With transition-state theory on optB88-vdW//r2SCAN+rVV10, we obtain for tricarbonyl(trimethylenemethane)ruthenium adsorbed on a full inhibitor layer of (dimethylamino)dimethyl(octyl)silane (bound by SiMe2(nOct)(NMe2) + H* → SiC10H23* + C2H7N; 0.7 per nm²) on model SiOCH: methylated a-SiO₂, 2.8 Si-CH₃ nm⁻², 1.4 OH nm⁻² (1.45 nm² cell) (remark: not checked against measurements; one patch of a glass that a learned potential made; the slab may have a lower form; with estimated vibrations) a log10 of the rate constant for non-dissociative desorption in s⁻¹ at 150 °C of 10.2, a log10 of the rate constant for non-dissociative desorption in s⁻¹ at 250 °C of 11.6 and a log10 of the rate constant for non-dissociative desorption in s⁻¹ at 350 °C of 12.6.

Calculations on bis(ethylcyclopentadienyl)ruthenium adsorbed on a full inhibitor layer of aniline (bound by aniline → C6H6N* + ½ H2; 4.5 per nm²) on clean (100)-oriented TiN surface (1.78 nm² cell) with transition-state theory on r2SCAN+rVV10 (remark: not checked against measurements; with estimated vibrations) yield a log10 of the rate constant for non-dissociative desorption in s⁻¹ at 150 °C of 12.5.

With transition-state theory on r2SCAN+rVV10, we obtain for tetrakis(dimethylamido)hafnium adsorbed on a full inhibitor layer of (dimethylamino)trimethylsilane (bound by SiMe3(NMe2) → SiC5H14N* + ½ H2; 1.9 per nm²) on bare Ru(0001) (1.57 nm² cell) (remark: not checked against measurements; with estimated vibrations) a log10 of the rate constant for non-dissociative desorption in s⁻¹ at 150 °C of 12.0.

Calculations on Mo(CO)6 adsorbed on a full inhibitor layer of acetylacetone (enol) (bound by Hacac + NH2* → C5H7O2* + NH3; 3.4 per nm²) on amorphous Si₃N₄ film surface with NH₂ and NH site densities of 4.3 and 4.3 nm⁻², respectively (1.16 nm² cell) with transition-state theory on rev-vdW-DF2//r2SCAN+rVV10 (remark: not checked against measurements; one patch of a glass that a learned potential made; the slab has a lower form; with estimated vibrations) yield a log10 of the rate constant for non-dissociative desorption in s⁻¹ at 150 °C of 12.7.

Calculations on tetrakis(tert-butoxo)hafnium adsorbed on a full inhibitor layer of (dimethylamino)trimethylsilane (bound by SiMe3(NMe2) → SiC5H14N* + ½ H2; 2.0 per nm²) on bare tungsten(110) (1.48 nm² cell) with transition-state theory on optB88-vdW//r2SCAN+rVV10 (remark: not checked against measurements; with estimated vibrations) yield a log10 of the rate constant for non-dissociative desorption in s⁻¹ at 150 °C of 9.2, a log10 of the rate constant for non-dissociative desorption in s⁻¹ at 250 °C of 11.5 and a log10 of the rate constant for non-dissociative desorption in s⁻¹ at 350 °C of 13.0.

With transition-state theory on r2SCAN+rVV10, we obtain for a full inhibitor layer of imidazole (bound by imidazole → imidazole*) on amorphous Al₂O₃ with 7.2 OH/nm² (1.11 nm² cell, 1.8 molecules per nm²) (remark: this method missed its lab check on layers' densities and losses; one more molecule would fit; one patch of a glass that a learned potential made; the slab has a lower form) a log10 of the rate constant for non-dissociative desorption in s⁻¹ at 150 °C of 5.5, a log10 of the rate constant for non-dissociative desorption in s⁻¹ at 250 °C of 7.7, a log10 of the rate constant for non-dissociative desorption in s⁻¹ at 350 °C of 9.3 and a log10 of the rate constant for non-dissociative desorption in s⁻¹ at 450 °C of 10.3.